First-principles data

- tetragonal CoPtCu$_2$ (space group P4mm, tetragonal), (110) surface, t$_{film}$ = 3.8 Å: HSE06 E$_{vac}$ − E$_F$ 4.96 eV
- triclinic Sn$_2$HgBi$_2$ (space group P$\bar{1}$, triclinic), (001) surface, t$_{film}$ = 23.0 Å: OFR2 E$_{vac}$ − E$_F$ 4.06 eV
- Sc2SbTe (space group R3m), (11-20) surface, 8.1 Å film: HSE06 E$_{vac}$ − E$_F$ 3.69 eV
- Se, slab cut parallel to the (001) plane, ~11 Å thick: HSE12s E$_{vac}$ − E$_F$ 5.01 eV
- monoclinic Ti$_8$Ir$_2$Ga (space group C2/m, monoclinic), (110) surface, t$_{film}$ = 8.2 Å: r2SCAN E$_{vac}$ − E$_F$ 3.45 eV
- La2AsSe (space group I41/amd), (001) surface, 9.1 Å film: r2SCAN E$_{vac}$ − E$_F$ 2.70 eV
- tetragonal Sc$_2$FePt (space group P4/mmm, tetragonal), (110) surface, t$_{film}$ = 6.7 Å: HSE06 E$_{vac}$ − E$_F$ 3.97 eV
- ThNiSi (space group I41md), (110) surface, 10.0 Å film: r2SCAN E$_{vac}$ − E$_F$ 3.49 eV
- tetragonal Sc$_2$ZnAl$_2$ (space group P4/mbm, tetragonal), (100) surface, t$_{film}$ = 13.1 Å: LDA E$_{vac}$ − E$_F$ 3.61 eV
- tetragonal YTi$_2$Co$_2$ (space group I4/mmm, tetragonal), (100) surface, t$_{film}$ = 4.1 Å: r2SCAN E$_{vac}$ − E$_F$ 2.70 eV
- tetragonal HfZrAg (space group I4mm, tetragonal), (110) surface, t$_{film}$ = 9.0 Å: PBEsol E$_{vac}$ − E$_F$ 3.83 eV
- tetragonal Zr$_3$ZnIn$_2$ (space group P4/mmm, tetragonal), (110) surface, t$_{film}$ = 4.4 Å: HISS E$_{vac}$ − E$_F$ 3.86 eV
- TiS$_2$, Bi replacing Ti in a sheet, sublattice concentration 1/12: r2SCAN E$_{vac}$ − E$_F$ 6.48 eV
- TiRhP (space group P-62m), (10-10) surface, 5.4 Å film: MS-PBEl (remark: doubtful: the cell's symmetry or starting geometry may have kept it from a lower structure) E$_{vac}$ − E$_F$ 3.67 eV
- MgHf2C (space group R-3m), (11-20) surface, 4.9 Å film: PBEsol E$_{vac}$ − E$_F$ 3.45 eV
- orthorhombic BaPtZn$_3$ (space group Cmc2$_1$, orthorhombic), (010) surface, t$_{film}$ = 12.0 Å: HISS E$_{vac}$ − E$_F$ 2.86 eV
- tetragonal W$_3$B$_2$ (space group P4/mbm, tetragonal), (101) surface, t$_{film}$ = 7.0 Å: r2SCAN E$_{vac}$ − E$_F$ 4.28 eV
- VMn$_3$Te$_8$, nanosheet: GAM E$_{vac}$ − E$_F$ 4.73 eV
- Pt2Au (space group P-3m1), (0001) surface, 13.9 Å film: SG4 E$_{vac}$ − E$_F$ 5.79 eV
- PrRuSi2 (space group P21/m), (010) surface, 4.1 Å film: PBEsol+SOC E$_{vac}$ − E$_F$ 3.60 eV
- TiPd, (100) film, about 11 Å thick: HSE06 E$_{vac}$ − E$_F$ 4.03 eV
- tetragonal CaCuAl (space group I4/mmm, tetragonal), (100) surface, t$_{film}$ = 6.5 Å: MS0 (remark: doubtful) E$_{vac}$ − E$_F$ 3.27 eV
- hexagonal La$_3$Rh$_2$AgIn$_3$ (space group P$\bar{6}$2m, hexagonal), (10$\bar{1}$0) surface, t$_{film}$ = 13.1 Å: r2SCAN+rVV10 E$_{vac}$ − E$_F$ 2.77 eV
- CoSn, slab cut parallel to the (10$\bar{1}$0) plane, ~10 Å thick: vdW-DF-C09 E$_{vac}$ − E$_F$ 4.19 eV
- α-CV$_2$, (110) surface, t$_{film}$ = 10.6 Å: PBEsol E$_{vac}$ − E$_F$ 3.19 eV
- monoclinic ScCr$_2$Te$_4$ (space group C2/m, monoclinic), (001) surface, t$_{film}$ = 18.4 Å: r2SCAN E$_{vac}$ − E$_F$ 5.08 eV
- monoclinic Ti$_3$TaNb (space group C2/m, monoclinic), (110) surface, t$_{film}$ = 6.4 Å: HISS E$_{vac}$ − E$_F$ 3.53 eV
- Ag8In (space group I4/mmm), (100) surface, 13.0 Å film: HSE06 (remark: doubtful) E$_{vac}$ − E$_F$ 4.04 eV
- cubic ZrCoNiSn (space group F$\bar{4}$3m, cubic), (110) surface, t$_{film}$ = 6.6 Å: HSE06 E$_{vac}$ − E$_F$ 3.83 eV
- TiZn3 (space group P63/mmc), (0001) surface, 8.5 Å film: MS0 E$_{vac}$ − E$_F$ 4.00 eV
- Zr6NO2 (space group Pnnm), (001) surface, 19.4 Å film: r2SCAN E$_{vac}$ − E$_F$ 2.92 eV
- tetragonal Rh$_5$Ni$_4$ (space group I4/mmm, tetragonal), (001) surface, t$_{film}$ = 3.6 Å: PBEsol E$_{vac}$ − E$_F$ 5.19 eV